Simulation summary

Task: estimate the MACE-MPA-0 (machine-learned potential) result for a neutral vacant niobium site in TiTaNbC3 (Cm, No. 8) (referenced to the elemental phases, 24 atoms per supercell, biaxial ε_∥ = +0.75% in (10-10)).
Answer: defect formation energy 5.38 eV

Task: estimate the SevenNet-l3i5 (machine-learned potential) result for a neutral vacant oxygen site (4-fold site) in Hf3ZrO8 (I-42m, No. 121) (24-atom host supercell, chemical potentials taken from the elemental phases).
Answer: defect formation energy 6.29 eV